DFT results

crystal & symmetry & system & functional & energy relative to the unstrained cell [meV/atom] & mean in-plane stress, positive in tension [GPa] \\
\hline
copper gallium tungsten oxide (CuGaW2O8) & P2 & (010) biaxial strain, ε = +0.5% & GGA-PBE & 0.355 & 1.276 \\